Computed values

Task: estimate the hybrid DFT (HSE06) result for CsNiIrBr6 (space group P312).
Answer: calculated energy gap 3.2 eV

Q: What does DFT (r2SCAN) give for GeS4Se4V4 (space group F-43m)?
A: The calculated energy gap is 0.0 eV.

Task: estimate the hybrid DFT (HSE06) result for bismuth scandium titanium oxide (Bi3ScTi3O12) (space group Pc).
Answer: calculated energy gap 3.8 eV

Q: What does r²SCAN+rVV10 give for (C4N2S6F4)(AsF6)2 (space group P-1)?
A: The calculated energy gap is 0.9 eV.

Q: What does r²SCAN+rVV10 give for NaScTe4 (space group P4/nbm)?
A: The calculated energy gap is 0.1 eV.

Task: estimate the hybrid DFT (HSE06) result for AgFr5O2Te (space group P4/mmm).
Answer: calculated energy gap 1.8 eV

Task: estimate the hybrid DFT (HSE06) result for lanthanum thorium tantalum nitride (LaThTaN4) (space group I4mm).
Answer: calculated energy gap 1.0 eV

Task: estimate the DFT (r2SCAN) result for scandium cobalt boride (ScCoB2) (space group Pnma).
Answer: calculated energy gap 0.0 eV